Compound & Space group & Method & Result & experiment \\
\hline
K8H2(OH) & P4/nmm & r2SCAN+rVV10 & calculated density 1.05 g/cm^3; decomposition energy (negative if stable) 20 meV atom⁻¹; E_coh 1.89 eV atom⁻¹; DOS at the Fermi level 0.30 per eV per atom & - \\
Al1 As2 K2 Na1 & #72 & r2SCAN+rVV10 & calculated density 2.89 g/cm^3; decomposition energy (negative if stable) -64 meV atom⁻¹; E_coh 2.87 eV atom⁻¹ & density 2.85 g/cm³ (orthorhombic, X-ray density) \\
MgHgTe2 & I-42d & r2SCAN+rVV10 & calculated density 5.86 g/cm^3; decomposition energy (negative if stable) 15 meV atom⁻¹; E_coh 2.47 eV atom⁻¹ & - \\
As2 Mg1 Ni2 & #139 & r2SCAN+rVV10 & calculated density 6.38 g/cm^3; decomposition energy (negative if stable) 165 meV atom⁻¹; E_coh 3.85 eV atom⁻¹; DOS at the Fermi level 0.42 per eV per atom & - \\